First-principles data

[AM05] Ga₂MnO₂S₂ (C2, #5) (remark: not the ground state; doubtful: it includes the strain energy of another functional's geometry): ΔE_mix vs. I4̄ MnGa₂S₄ and I4̄ MnGa₂O₄ = 39.26 meV/atom